Computed values

La3Co2B2N3 in I4/mmm, #139
functional: r2SCAN
heat of formation: -1.08 eV/atom

LaGd3Ta12O36 in Cm, #8
functional: r2SCAN
ρ: 8.43 g/cm³
decomposition energy (negative if stable): 5 meV atom⁻¹
crystal binding energy relative to isolated atoms: 7.41 eV/atom

SrCa2Al2O6 in R-3m
functional: r2SCAN+rVV10
ρ: 3.44 g/cm³
crystal binding energy relative to isolated atoms: 6.10 eV/atom

CrZr2O6 in P-1
functional: r2SCAN+U
average volume per atom: 10.8 Å³/atom

Sc2PtSi in Amm2, #38, (110) facet
functional: r2SCAN
work function φ: 4.04 eV

NaSmO2 in I41/amd
functional: HSE06
remark: 4f levels left out
calculated VBM–CBM gap: 5.24 eV

ordered Hg0.25Zn0.75Se in P-43m, #215
functional: r2SCAN
ρ: 6.09 g/cm³
decomposition energy (negative if stable): 17 meV atom⁻¹
crystal binding energy relative to isolated atoms: 2.56 eV/atom

KMgBi in P4/nmm, #129
functional: the study of doping limits (r2SCAN, against HSE06's band edges)
n-type doping limit below the conduction band minimum: -0.67 eV
E_pin(p-type) − E_VBM: -0.61 eV

Cs2NaAsBr6 in Fm-3m, #225, anion: Br
functional: r2SCAN+rVV10
ΔE_hydrolysis (to HBr): 0.70 eV per H₂O

Cu2SiSeS2 in Cmc21, #36
functional: r2SCAN
average volume per atom: 18.5 Å³/atom

CaBi2O6 in P-31m, #162, (11-21) facet
functional: r2SCAN
E_surf: 0.78 J m-2

La2RhAu in P21/m, #11, (10-1) facet
functional: r2SCAN
work function φ: 2.98 eV